Compound; Symmetry; Case; Theory; Remark; Result
CMoN2Ta2; Amm2; -; SevenNet-l3i5 (machine-learned potential); -; bulk modulus 331 GPa
CuP2; P21/c; (110) surface, 10.6 Å film; PBE; doubtful: it includes the strain energy of another functional's geometry; surface energy 0.7 J/m2
GaMo4S8; F-43m; (0 0 1) facet, film thickness 14.5 Å; LDA; doubtful: it includes the strain energy of another functional's geometry; surface energy 0.7 J/m2
MnO (manganese monoxide); -; (001) surface slab, slab thickness of about 11 Å; PW91; not the ground state; net magnetic moment 2.4 μB/atom
Sb2SeTe2; -; As incorporated on the Se sublattice (AsSe) (6-fold site) in a sheet, substitution level 1/4; PBEsol; doubtful; work function 5.0 eV
Heusler MnNi2Sb; Fm-3m; (110) surface, 6.2 Å film; LDA; -; work function 4.8 eV
GeHfN8Si4; P1; -; AM05; doubtful: it includes the strain energy of another functional's geometry; formation energy -0.9 eV/atom
BiSbSe3; R3m; isolated sheet, 3-layer slab; MACE-MPA-0+D3(BJ) (machine-learned potential); -; cleavage energy 0.4 J/m2